{"formula": "orthorhombic CrCo2", "sg": "No. 63", "case": "biaxial ε_∥ = -1%, (001) plane", "xc": "PET-OMat-S (machine-learned potential)", "elastic strain energy [meV per atom]": 3.049, "⟨σ_∥⟩ (tension positive) [GPa]": -4.792}
{"formula": "coesite (silica)", "measured": "SiO2 (amorphous): electron mass 0.5 m_e (film, tunnelling effective mass, thermally grown thin oxide, Fowler-Nordheim tunnelling)", "xc": "PBEsol", "electron effective mass [m0]": 0.47}
{"formula": "cubic WCr4Al", "sg": "No. 216", "xc": "r2SCAN", "density of states N(E) averaged over approximately E_F ± 0.2 eV [states/eV per atom]": 0.527}
{"formula": "trigonal Cd4OTe3", "sg": "No. 156", "xc": "HSE12", "electron effective mass [m0]": 0.12}
{"formula": "tetragonal Co9B2Ge4", "sg": "No. 121", "case": "+4.5% axial strain along [001] at fixed cross-section", "xc": "PBEsol+DMFT", "largest local d moment surviving at long times in the paramagnet [μ_B]": 0.321, "instantaneous d-shell moment (maximum over sites) [μ_B]": 1.443, "quasiparticle mass enhancement": 1.616}
{"formula": "orthorhombic BSc3N4", "sg": "No. 44", "xc": "r2SCAN", "calculated minimum direct band gap [eV]": 2.048}
{"formula": "hexagonal RbPbP", "sg": "No. 186", "xc": "PBEsol", "lowest ω_opt(Γ) (< 0 if imaginary) [cm⁻¹]": 28.50}
{"formula": "Li2FeBr5", "sg": "Cm", "xc": "HSE06", "calculated band-gap energy [eV]": 2.26}